Calculated properties

WC [P-6m2, hexagonal], WC prototype, fully relaxed shear in the (10-11)[-12-10] slip system | GGA-PBEsol | shear stress based on instantaneous area at a shear strain γ of 21% 38.7 GPa | shear stress based on instantaneous area at a shear strain γ of 22.8% 37.8 GPa | shear stress based on instantaneous area at a shear strain γ of 24.5% 35.8 GPa
RuAl [Pm-3m, cubic], Pd diffusion via vacancies, from substitutional Pd on the Al sublattice plus an Al vacancy, the most stable pair having Pd on an Ru site | PBEsol on r²SCAN geometries (remark: not checked against measurements; a structure wasn't relaxed in its final electronic state; a lower, disordered structure isn't counted; the vacancy wasn't relaxed in its final electronic state) | binding energy of the solute–vacancy pair (positive values mean binding) 0.42 eV
VSi2 [P6_222, hexagonal], C(i), lowest-energy site, C coordinated by 4 Si and 4 V, C referenced to diamond | PBEsol on rescaled r²SCAN geometries (remark: not checked against measurements) | solution energy E_sol excluding zero-point energy 2.74 eV
reaction in which HF, acting with the H3O⁺ cation, splits the In–O bond of In(OH)2(H2O)–OSi(OH)3 (a cluster model of indium silicate) in water, via initial addition of the incoming ligand to the metal, 1 M etchant as a preformed complex, 3 added explicit waters | ωB97M-V/SMD//B3LYP-D4 (remark: this method missed its lab check; includes the metal's uptake of water; the metal may hold too few waters; forms with a further bridge, which can be much lower, were left out) | electronic energy ΔE of the prereaction complex referenced to the free reactants -191.2 kJ mol⁻¹ | electronic energy of the In–F bond-forming first transition state with respect to the separated reactants -174.8 kJ mol⁻¹ | electronic energy of the 1st intermediate (target bond intact, non-water ligand added to the metal) minus the sum of the electronic energies of the isolated reactants -200.3 kJ mol⁻¹ | electronic energy of the transition state involving 2 hydrogen transfers (TS2) referenced to the infinitely separated reactants -159.4 kJ mol⁻¹ | ΔE_elec (separated reactants → Int2, bond intact, new metal-bound group other than H2O) -177.8 kJ mol⁻¹ | electronic energy of the third transition state (In–O bond breaking) with respect to the separated reactants -156.1 kJ mol⁻¹
bare wurtzite ZnO(10-10), Si atom (in SiH2; bonded to 2 H, and to 2 O of the surface) of the adsorbed product of the step SiH3* → SiH2* + H* (earlier: SiH3(NiPr2) dissociates at its bond to NiPr2), coverage 0.75 per nm² | r²SCAN+rVV10 (remark: the product may have lower forms) | smallest bonded Si–H distance 1.48 Å | largest bonded Si–H distance 1.56 Å | shortest adsorbate–surface Si–O distance 1.59 Å | d_max(Si–O_surf) 1.67 Å | height above the topmost non-hydrogen atom of the adsorbate-free surface 1.6 Å
silicon vacancy (V_Si) in the vicinity of the Si(001)-HfO2 interface, 4.6 Å into the Si from interface 2, the lower (001) face of Si against HfO2, at a site bonded to 4 Si | HISS (remark: one site in one model; a metastable level in HSE06; the same calculation in HSE06 missed its lab check) | (+1/0) charge transition level above the Si VBM 0.19 eV
bond scission in Mo(PF3)6* to give Mo(PF3)5* and PF3* on Mo(110) with a pre-existing NH adlayer of density 6.8 nm⁻², slab cell with a surface area of 1.75 nm² | r²SCAN+rVV10//rev-vdW-DF2 (remark: the same calculation in rev-vdW-DF2 missed its lab check on clean surfaces' barriers; only an estimate, as no saddle converged) | activation energy from the adsorbed reactant 1.12 eV | transition-state energy relative to the gas-phase reactant 0.41 eV
isolated Zr atom on a suspended pristine InSe monolayer, initial adsorption site, periodic layer of 64 atoms per supercell | r²SCAN+rVV10 (remark: the spin state depends on the k-mesh) | absolute HOMO level on the vacuum scale, atom side -4.01 eV | ε_LUMO relative to E_vac on the atom's side -3.89 eV
surface reaction Ti(CH3)Cl3* → TiCl3* + CH3* over Si-terminated C54-phase TiSi2(111) pre-covered by 10.3 Cl atoms per square nanometre, slab cell with a surface area of 1.36 nm² | harmonic transition-state theory on rev-vdW-DF2 (remark: this method missed its lab check on clean surfaces' barriers; the layer has a lower arrangement that the search missed; the surface itself rearranges; counts from the reactant's rearranged layer; may include a further rebuilding of the surface; may be too fast, as any rise to the separated fragments isn't counted) | log10(reaction probability per collision from the gas) at 300 °C, site blocking by the layer ignored -12.7
TiN [Fm-3m, cubic], adsorbed Cu* on the (100) facet, stepped (501) surface, unreconstructed, step direction [010], 10.5 Å terrace width, Cu midway across the terrace with 8.4 Å of step per Cu, bonded to 1 N and 3 Ti on the terrace | RPBE on rescaled PBEsol geometries (remark: not checked against measurements) | energy relative to the most stable terrace site 0.10 eV
PtAl2 [Fm-3m, cubic], one N atom captured by the Pt monovacancy | RPBE on rescaled r²SCAN geometries (remark: not checked against measurements; the lowest interstitial has a host atom off its site, which may take a high barrier to reach; in the undisturbed crystal it would dissolve less, bind to vacancies much more strongly and perhaps move faster) | log10 of the vacancy concentration per host atom required to trap 50% of the N at 100 °C -23.7 | log10 of the vacancy concentration per host atom required to trap 50% of the N at 400 °C -13.1 | log10 of the vacancy concentration per host atom required to trap 50% of the N at 800 °C -8.2
H migration (outward) at PtSi(011) (Si termination), in the b < a < c setting, the least strongly adsorbed atom of 10.1 H atoms/nm² (8 atoms/cell), the others still on the surface, from the most stable site 2.37 to 4.73 Å below the surface to the most stable site in the top 2.37 Å | r²SCAN+rVV10 on rescaled rev-vdW-DF2 geometries (remark: not checked against measurements) | overall ΔE‡ (no ZPE correction) 0.26 eV